LDA run on cubic InF3 in Pm-3m, No. 221 (remark: doubtful) finished: harmonic average of the effective mass of holes over crystal directions = 2.951 m_0
PBE+D3(BJ) run on monoclinic ordered CdS0.5Se0.25Te0.25 in Pm, No. 6 (remark: doubtful: the gap is so narrow that the bands may be inverted) finished: harmonic average of the effective mass of holes over crystal directions = 0.173 m_0
WC run on monoclinic PbGeBr4 in C2/m, No. 12 (remark: doubtful) finished: harmonic average of the effective mass of holes over crystal directions = 1.620 m_0
PBE run on triclinic Ga9In2YN12 in P1, No. 1, -1.5% biaxial strain in the (010) plane (remark: doubtful) finished: harmonic average of the effective mass of holes over crystal directions = 0.530 m_0
PBEsol run on orthorhombic AlGa2N3 in Immm, No. 71, -0.5% uniaxial strain along [001] finished: harmonic average of the effective mass of holes over crystal directions = 0.580 m_0, strain energy = 0.386 meV atom⁻¹, uniaxial tensile stress (negative in compression) = -2.197 GPa
PBEsol run on Al3NO3 in R-3m (remark: doubtful) finished: harmonic average of the effective mass of holes over crystal directions = 1.210 m_0
r²SCAN+D3(BJ) run on monoclinic Zn3CdMg2O6 in Cm, No. 8, -0.75% uniaxial strain along [001] (remark: doubtful) finished: harmonic average of the effective mass of holes over crystal directions = 0.911 m_0
PBEsol run on rhombohedral Al2O3 in R-3, No. 148, +2% uniaxial strain along [0001], other dimensions held (remark: doubtful) finished: harmonic average of the effective mass of holes over crystal directions = 2.093 m_0
PBE run on orthorhombic PbAl2SrO6 in Imm2, No. 44 (remark: doubtful: the gap is so narrow that the bands may be inverted) finished: harmonic average of the effective mass of holes over crystal directions = 1.155 m_0
r2SCAN run on delafossite TaCuN2, -1.6% biaxial strain in the (10-10) plane finished: harmonic average of the effective mass of holes over crystal directions = 0.329 m_0, strain energy = 10.94 meV atom⁻¹, mean in-plane stress σ∥ (positive = tensile) = -8.726 GPa
LDA run on monoclinic Br2Cl3F3 in Cm, No. 8, -2.4% uniaxial strain along [010] (remark: doubtful: it relaxed to a cell whose proportions differ from the given one's by over 8%) finished: harmonic average of the effective mass of holes over crystal directions = 2.461 m_0, strain energy = 0.979 meV atom⁻¹, uniaxial tensile stress (negative in compression) = -0.684 GPa
PBE+U run on MgZn5Se3Te3 in P3m1, +3.38% shear strain between [11-20] and [0001] (remark: doubtful: the differences between the cells may be largely numerical noise or rounding) finished: harmonic average of the effective mass of holes over crystal directions = 0.276 m_0